Computed values

Formula; Space group; Case; Theory; Remark; Result
Mg4Pt4ZnIn3; P-43m; -; PBEsol+SOC; -; mean density of states in a window of roughly ±0.4 eV centred on EF 0.415 states/eV per atom
Ba2SrMg; P4/mmm; Pb_Mg defect, 1/8 substitution; optPBE-vdW; -; mean density of states in a window of roughly ±0.4 eV centred on EF 1.283 states/eV per atom
Sc2TeSe; P-6m2; neutral V_Te defect, 36-atom host supercell; r2SCAN meta-GGA; -; mean density of states in a window of roughly ±0.4 eV centred on EF 0.742 states/eV per atom
IrPt; P4/nmm; Cu substituting for Ir, 1 in 16; HISS; -; mean density of states in a window of roughly ±0.4 eV centred on EF 0.652 states/eV per atom
Ti6Pt7Al16; Fm-3m; Pb_Al defect (13-fold site), 1/16 substitution; r2SCAN meta-GGA; -; mean density of states in a window of roughly ±0.4 eV centred on EF 0.303 states/eV per atom
Zr3SSe3Te2; P3m1; As_Te defect (site 1 of 2), 1/8 substitution; DFT-LDA; -; mean density of states in a window of roughly ±0.4 eV centred on EF 0.252 states/eV per atom
Mg7In2; P-31m; neutral H_i defect, 27-atom host supercell; r2SCAN meta-GGA; -; mean density of states in a window of roughly ±0.4 eV centred on EF 0.366 states/eV per atom
CaMg2LaAg4; R-3m; neutral V_Ag defect (14-fold site), 32-atom host supercell; r2SCAN+D4; -; mean density of states in a window of roughly ±0.4 eV centred on EF 0.556 states/eV per atom
rutile RuO2; -; Cd_Ru defect, x_Cd = 6.25%; DFT (PBEsol); -; mean density of states in a window of roughly ±0.4 eV centred on EF 0.658 states/eV per atom
Pt4S3Se3Te2; P1; -; r2SCAN+D3(BJ)+SOC; -; mean density of states in a window of roughly ±0.4 eV centred on EF 0.281 states/eV per atom
MnAu5In; P4/mmm; -; DFT-LDA; -; "mean density of states in a window of roughly ±0.4 eV centred on EF 0.451 states/eV per atom; spin polarization P close to the Fermi level -27.69 %; maximum local spin moment 3.933 μ_B"
A15 Nb3Ir; -; Cu_Ir defect, 1/8 substitution; DFT (PBEsol); -; mean density of states in a window of roughly ±0.4 eV centred on EF 0.807 states/eV per atom
MgPt2Ga2; Pmmn; -; BEEF-vdW; -; mean density of states in a window of roughly ±0.4 eV centred on EF 0.346 states/eV per atom
Pd9ZnBi2; P4/mmm; Cd_Pd defect (site 4 of 4), x_Cd = 11.1%; r2SCAN+D3(BJ)+SOC; -; mean density of states in a window of roughly ±0.4 eV centred on EF 0.447 states/eV per atom
G-phase MnAl12; -; Sb_Mn defect, 1/4 substitution; r2SCAN meta-GGA; -; mean density of states in a window of roughly ±0.4 eV centred on EF 0.373 states/eV per atom
Nb5WC3N3; P3m1; neutral V_C defect (site 1 of 3), 48-atom host supercell; HSE06 hybrid DFT; -; mean density of states in a window of roughly ±0.4 eV centred on EF 0.271 states/eV per atom
Ti2GaC MAX phase; P63/mmc; Pt substituting for Ti, 1 in 16; r2SCAN+SOC; -; mean density of states in a window of roughly ±0.4 eV centred on EF 0.432 states/eV per atom
Ca2Pd3Si; R-3m; As substituting for Si, 1 in 4; DFT-LDA; -; mean density of states in a window of roughly ±0.4 eV centred on EF 0.389 states/eV per atom
ScPdP; P31m; Pt substituting for Pd, 1 in 9; r2SCAN meta-GGA; doubtful: the average over energy may be far from the value at the Fermi level itself, and can even change the other way; mean density of states in a window of roughly ±0.4 eV centred on EF 0.208 states/eV per atom
CuAl2-type AgIn2; -; Bi_Ag defect, 1/8 substitution; BEEF-vdW; -; mean density of states in a window of roughly ±0.4 eV centred on EF 0.437 states/eV per atom
In2AlN2P; Pm; Se_P defect (next to 4 In), 1/4 substitution; r2SCAN meta-GGA; -; mean density of states in a window of roughly ±0.4 eV centred on EF 0.138 states/eV per atom
TiRuP; P31m; As_P defect (next to 6 Ru and 3 Ti), 1/9 substitution; DFT (PBEsol); -; mean density of states in a window of roughly ±0.4 eV centred on EF 0.675 states/eV per atom
Ag6Cu; R-3; -; DFT (PBEsol); -; mean density of states in a window of roughly ±0.4 eV centred on EF 0.270 states/eV per atom
Y7TaIr6Au2; I4/mmm; middle pair; HSE06 hybrid DFT; -; mean density of states in a window of roughly ±0.4 eV centred on EF 0.470 states/eV per atom